Calculated properties

Crystal & Space group & Method & Remark & Formation energy [eV atom⁻¹] \\
\hline
LaAu2ZnAl2 & P-3m1 & DFT (LDA) & doubtful: it includes the strain energy of another functional's geometry & -0.57 \\
Pb2Ti4O9F2 & C2/m & DFT (r2SCAN) & - & -3.01 \\
cubic Mn4Ru8Sb3As & Pm-3m, cubic & MACE-MPA-0 (machine-learned potential) & - & -0.14 \\
rhombohedral Sc4Ir2Rh & R-3m, rhombohedral & DFT (r2SCAN) & - & -1.02 \\
double perovskite Sr2InReO6 & - & hybrid DFT (HSE06) & - & -2.19 \\
Pd3RhNi & Cm & SevenNet-l3i5 (machine-learned potential) & - & 0.08 \\
Cd4HgSeTe4 & I-4 & hybrid DFT (HSE06) & doubtful: it includes the strain energy of another functional's geometry & -0.55 \\
orthorhombic InAl4P3As2 & Imm2, orthorhombic & PET-MAD-S 1.6 (machine-learned potential) & - & -0.61 \\